Calculated properties

Within MACE-MPA-0 (machine-learned potential), Hf8NiGe3 in P422 (+3% shear strain between [100] and [001]) is found to have an E_strain of 4.189 meV per atom and a stress in shear of 2.335 GPa.
Within SevenNet-0 (machine-learned potential), Ag4Cd2SiGeS8 in No. 6 (-1% (001) biaxial strain) is found to have an E_strain of 0.771 meV per atom and a mean biaxial stress (tension positive) of -0.518 GPa.
Within PET-OMat-S (machine-learned potential), Ni5Cu2Au2 in Immm (+2% biaxial strain in the (001) plane) is found to have an E_strain of 8.231 meV per atom and a mean biaxial stress (tension positive) of 5.195 GPa.
La2PbI2 in No. 166 (-1% (001) biaxial strain) was studied in rev-vdW-DF2, where its E_strain equals 1.345 meV per atom and its mean biaxial stress (tension positive) equals -0.532 GPa.
Within MACE-MPA-0 (machine-learned potential), Pb3Sn3S4Se2 in No. 156 (-3% [11-20] uniaxial strain) is found to have an E_strain of 3.212 meV per atom and a uniaxial tensile stress (negative in compression) of -1.242 GPa.
MgTi3Ru4 in No. 166 (-1% (0001) biaxial strain) was studied in PET-OMat-S (machine-learned potential), where its E_strain equals 2.501 meV per atom and its mean biaxial stress (tension positive) equals -2.782 GPa.
Within MACE-MPA-0 (machine-learned potential), MnTiVO4 in No. 8 (+0.8% (010) biaxial strain) is found to have an E_strain of 1.102 meV per atom and a mean biaxial stress (tension positive) of 1.923 GPa.
Within GFN1-xTB (tight binding), Ti2V2CN3 in No. 65 (+2.4% [001] uniaxial strain) is found to have an E_strain of 3.690 meV per atom and a uniaxial tensile stress (negative in compression) of 6.072 GPa.
Within PET-OMat-S (machine-learned potential), Sr2MnO3 in No. 15 (+1% (001) biaxial strain) (remark: not the ground state) is found to have an E_strain of 1.159 meV per atom and a mean biaxial stress (tension positive) of 1.132 GPa.
Mg6Si2NF in No. 225 ((111)-plane biaxial strain: +1.6%, cell clamped out of plane) was studied in DFT-r2SCAN, where its E_strain equals 4.187 meV per atom and its mean biaxial stress (tension positive) equals 2.642 GPa.
Within PET-MAD-S 1.6 (machine-learned potential), Ti3C2Si in P63/mmc (+3% biaxial strain in the (10-10) plane) is found to have an E_strain of 23.70 meV per atom and a mean biaxial stress (tension positive) of 10.23 GPa.
Co9Cu5 in Amm2 (+3.6% biaxial strain in the (001) plane, other dimensions held) was studied in SevenNet-0 (machine-learned potential), where its E_strain equals 27.70 meV per atom and its mean biaxial stress (tension positive) equals 10.18 GPa.
Within AM05, Cd4S2SeTe in No. 156 (-1% [0001] uniaxial strain) is found to have an E_strain of 0.507 meV per atom and a uniaxial tensile stress (negative in compression) of -0.566 GPa.
Within DFT-r2SCAN, B8 baria (-3% (10-10) biaxial strain) is found to have an E_strain of 16.68 meV per atom and a mean biaxial stress (tension positive) of -4.254 GPa.
AlInB8P6Sb4 in No. 6 (+2% [010] uniaxial strain) was studied in DFT-PBEsol, where its E_strain equals 3.656 meV per atom and its uniaxial tensile stress (negative in compression) equals 3.744 GPa.
Within DFT-r2SCAN, Pd4Ag5 in No. 71 (-1.5% (100) biaxial strain) (remark: doubtful) is found to have an E_strain of 4.763 meV per atom.
Within GFN1-xTB (tight binding), wurtzite indium monoarsenide (+1% [0001] uniaxial strain) is found to have an E_strain of 0.581 meV per atom and a uniaxial tensile stress (negative in compression) of 0.676 GPa.
Within SevenNet-0 (machine-learned potential), FeCo2PtN in No. 123 (+2% (001) biaxial strain) is found to have an E_strain of 8.370 meV per atom and a mean biaxial stress (tension positive) of 5.872 GPa.
InSiTe3 in No. 162 ((0001)-plane biaxial strain: +1%, cell clamped out of plane) was studied in vdW-DF2, where its E_strain equals 1.558 meV per atom and its mean biaxial stress (tension positive) equals 0.679 GPa.
Within SevenNet-0 (machine-learned potential), Ba2InP2 in No. 36 (+1.5% (001) biaxial strain) (remark: doubtful: it relaxed to a cell whose proportions differ from the given one's by over 8%) is found to have an E_strain of 2.149 meV per atom and a mean biaxial stress (tension positive) of 0.650 GPa.
TeP2O6F2 in No. 147 (+2% (0001) biaxial strain) was studied in optPBE-vdW, where its E_strain equals 1.294 meV per atom and its mean biaxial stress (tension positive) equals 0.913 GPa.
K2TeBr4I2 in C2/m (-2% biaxial strain in the (010) plane) was studied in PET-MAD-S 1.6+D3(BJ) (machine-learned potential), where its E_strain equals 2.412 meV per atom and its mean biaxial stress (tension positive) equals -0.553 GPa.
Within PET-OMat-S (machine-learned potential), ScCo3B2 in No. 191 (shear strain of +0.75% between the [11-20] and [0001] directions) is found to have an E_strain of 0.278 meV per atom and a stress in shear of 1.133 GPa.
RuIn3 in No. 136 (-1.6% [100] uniaxial strain) was studied in MACE-MPA-0 (machine-learned potential), where its E_strain equals 2.128 meV per atom and its uniaxial tensile stress (negative in compression) equals -1.850 GPa.